At the ωB97M-V//ωB97X-D3(BJ) level, gaseous AlMe(tBu)⁻ (anion of: (tert-butyl)(methyl)aluminium) shows a ground-state spin multiplicity of 1. At the DLPNO-CCSD(T)/CBS//B3LYP-D4 plus ωB97M-V/SMD solvation level, the aqueous reaction CH3COOH + Al(OH)2(NHAl(OH)2(H2O))(H2O) → Al(OH)2(OC(O)(CH3))(H2O) + Al(OH)2(NH2)(H2O) (undissociated molecules at 1 mol/L in pure water, no explicit solvent) (remark: checked against only a few measurements) shows a Gibbs energy of reaction at 25 °C of -45.8 kJ/mol. According to PBEsol + Boltzmann transport with a constant relaxation time, Nb₅Cu₄Si₄ (I4/m) (r2SCAN structure) (remark: the same calculation in r2SCAN missed its lab check on Hall coefficients for a constant mean free path) has an ordinary weak-field Hall coefficient at 295 K (negative if electron-like) (field along a) of -0.210 ×10⁻¹⁰ m³/C, an ordinary weak-field Hall coefficient at 295 K (negative if electron-like) (field along c) of -13.8 ×10⁻¹⁰ m³/C and an ordinary weak-field Hall coefficient at 295 K (negative if electron-like) (averaged over directions) of -4.74 ×10⁻¹⁰ m³/C. At the a collision-limit estimate on ωB97M-V//PBE0-D3(BJ) level, the gas-phase reaction [Ag(Me-amd)]2 → 2 Ag(Me-amd) (Me-amd: N,N'-dimethylacetamidinato) (remark: not checked against measurements; unsure, as CCSD(T) disagrees) shows a log10 of an upper bound on the high-pressure rate constant in s⁻¹ (200 °C) of -10.2, a log10 of an upper bound on the high-pressure rate constant in s⁻¹ (300 °C) of -4.7 and a log10 of an upper bound on the high-pressure rate constant in s⁻¹ (400 °C) of -0.8. According to r2SCAN+rVV10, wurtzite AlN co-doped with Ga (12.5% of cation sites) and Y (12.5% of cation sites) (stress-free, one quasi-random Al36Ga6Y6N48 cell, single domain) (remark: this method missed its lab check) has a piezoelectric constant d33 of 8.1 pm/V, a piezoelectric constant d31 of -3.5 pm/V, a piezoelectric constant d15 of -4.1 pm/V and a piezoelectric constant d33,f of a clamped film (along c) of 5.41 pm/V. According to HSE06 on r2SCAN+rVV10 geometries, Pca2₁ HfO₂ with 18.8% Sb on cation sites, compensated by vacancies on 4.69% of O sites (stress-free, one quasi-random Hf26Sb6O61 cell, uniform polarization reversal with the polar and spacer layers swapping roles) (remark: not checked against measurements; may be too low, as this method's own top may lie elsewhere; another path to the same state is lower) has a switching barrier of 41.5 meV per formula unit. At the DFT-r2SCAN level, a regular O atom near the interface of amorphous Al2O3 on amorphous InGa3Zn2O8 (6.5 Å into the amorphous InGa3Zn2O8 from interface 2, total charge +1, reaction: O-H → H on another O, sought towards the channel's middle) (remark: one path at one site in one model; not checked against measurements) shows a reverse barrier of 0.44 eV. At the HSE06 on r2SCAN geometries level, a Zn atom (neighbours O at 1.93, 2.03 and 2.06 Å; H at 1.72 Å; nearest metal Ga at 2.78 Å; 1.72 Å from the defect) at an O vacancy holding one H (charge -1; as H on metal; the missing O was bonded to 2 In and 2 Zn; nearest metals Zn at 1.9 Å, In at 2.0 Å, In at 2.5 Å, Zn at 2.8 Å and In at 3.5 Å) in InGaZnO₄ quenched into the amorphous state at 270 K ps⁻¹ (remark: such values missed their lab check; a learned potential made the glass; metals trap two of the electrons, and in HSE06 such forms are almost never as stable as charge +1; includes a lasting rearrangement of the glass) shows a quadrupole coupling C_Q of ⁶⁷Zn of -20.4 MHz and a field-gradient asymmetry η of 0.72. According to RPBE-D3//r2SCAN+rVV10, EtSH adsorbed on bare Ge(100), with buckled dimers (p(2×2)) (coverage 0.78 per nm², intact) (remark: the same calculation in r2SCAN+rVV10 missed its lab check) has an adsorption energy (negative if bound) of -0.89 eV. According to DFT-PBEsol, t-phase ZrO₂ (P42/nmc) with 12.5% Y (cation-site basis) and 3.12% compensating O vacancies (O-site basis) (stress-free, one quasi-random Zr28Y4O62 cell) has a shortest edge of the pseudocubic cell of 5.110 Å, a middle edge of the pseudocubic cell of 5.112 Å and a longest edge of the pseudocubic cell of 5.138 Å. According to r2SCAN-D4//ωB97X-D3(BJ), the dissociative attachment process e + SiH₂FCl → H + SiHFCl⁻ in the gas phase (remark: not checked against measurements) has a thermochemical threshold energy at 0 K of 1.92 eV. According to ωB97M-V/C-PCM//B3LYP-D4, the Si-N bond-breaking reaction in wet etching of silicon nitride by aqueous F⁻ (cluster model Si(NH₂)₃-N(SiH₃)₂) (3 further explicit waters, etchant at 1 mol/L, associative path) (remark: this method missed its lab check; ωB97M-V's Si-N barriers are far below those from measured etch rates) has a Gibbs energy barrier at 25 °C (largest rise from the reactants or any minimum reached first) of 86.9 kJ/mol and a log10 of the Eyring rate per bond in s⁻¹ (25 °C, 1 mol/L of etchant) of -2.4. At the scalar-relativistic CCSD(T) level, a free pair of neutral strontium and lanthanum atoms (lowest electronic state found, spin-unrestricted) (remark: less sure, as one determinant describes the pair poorly; unlike r2SCAN's) shows a net number of unpaired spins (2.4 Å apart) of 1 and a net number of unpaired spins (2.6 Å apart) of 1. At the optB88-vdW//r2SCAN+rVV10 level, the reaction [C5H14NSi]* + Mo(NMe2)4 → NMe2* + [C5H14NSi]Mo(NMe2)3* (Mo(NMe2)4 = tetrakis(dimethylamido)molybdenum) at a full inhibitor layer of (dimethylamino)trimethylsilane (bound by SiMe3(NMe2) → SiC5H14N* + ½ H2; 2.0 per nm²) on pristine W(110) (1.48 nm² cell) (remark: not checked against measurements) shows a transition-state energy (relative to the separated reactants) of 1.92 eV, an activation barrier (from the adsorbed state) of 2.73 eV and a reaction energy (from the separated reactants to the adsorbed products) of 0.21 eV. At the rev-vdW-DF2 level, N₂ adsorption on Ru/Si-terminated CsCl-type RuSi(110) (remark: this method missed its lab check) shows an adsorption energy (negative if bound) of -0.55 eV and a formation energy (against NH3(g) and H2(g)) of 1.14 eV. At the DFT-r2SCAN level, As_{N} in Si₂ON₂ (Cmc2₁) shows a Bader charge of the As atom (defect charge +2) of -0.42 e, a Bader charge of the As atom (defect charge +1) of -1.38 e, a Bader charge of the As atom (defect charge 0) of -1.77 e and a Bader charge of the As atom (defect charge -2) of -1.46 e.